Calculated properties

Pd3Al (No. 221) was studied in HISS, where its minimum optical phonon frequency ω_min at the Γ point (imaginary modes negative) equals 120.2 1/cm.